DFT results

With optB88-vdW//rev-vdW-DF2, we obtain for the reaction RuCp2* + O* → Ru(cyclo[CCHCHCHCH])(Cp)* + OH* on Ru(0001) precovered with 10.1 O per nm² (1.59 nm² cell) (remark: the same calculation in rev-vdW-DF2 missed its lab check on clean surfaces' barriers; the barrier may be too high, as the path starts above the reactants' lowest state) an activation barrier from the separately adsorbed reactants of 1.37 eV.